First-principles data

amorphous SiO2 with 4.1 OH/nm², reaction [C2H3O2]* + Mo(MeCp)(CO)2(NO) → [C2H3O2]Mo(MeCp)(CO)(NO)* + CO (Mo(MeCp)(CO)2(NO) = dicarbonyl(methylcyclopentadienyl)(nitrosyl)molybdenum) at a full inhibitor layer of acetic acid (bound by AcOH + OH* → C2H3O2* + H2O; 3.4 per nm²), supercell area of 1.45 nm² by HSE06-D3(BJ)//r2SCAN+rVV10 (remark: not checked against measurements; one patch of a glass that a learned potential made; the slab has a lower form) → final-state energy with products adsorbed, relative to reactants at infinite separation 0.61 eV, net reaction energy with reactants and products at infinite separation 0.83 eV
bare Cu(111), reaction [C6H6N]* + SiH(NMe2)3 → NMe2* + [C6H6N]SiH(NMe2)2 (SiH(NMe2)3 = tris(dimethylamino)silane) at a full inhibitor layer of aniline (bound by aniline → C6H6N* + ½ H2; 5.4 per nm²), 1.48 nm² cell by optB88-vdW//r2SCAN+rVV10 (remark: not checked against measurements; a higher saddle may lie on the way; a surface atom is drawn up, over an unknown barrier; an inhibitor lifts off the surface, over an unknown barrier; from a constrained structure, not a true saddle) → TS energy relative to separated reactants 1.19 eV, surface reaction barrier starting from the adsorbed state 1.81 eV